Q: What does r2SCAN give for Al5N2AsSb2 in No. 160?
A: The lowest optical phonon at the zone centre (negative if imaginary) is -28.49 cm⁻¹.

Task: estimate the r2SCAN result for AgCu2Lu3O6 in No. 12 (remark: doubtful).
Answer: hole mass (harmonic mean over directions) 4.468 m_e

Q: What does mBEEF give for Cd4SSe2Te in No. 25?
A: The mean electron effective mass is 0.12 electron masses.

Task: estimate the LDA result for L10 RhV.
Answer: formation energy -0.37 eV per atom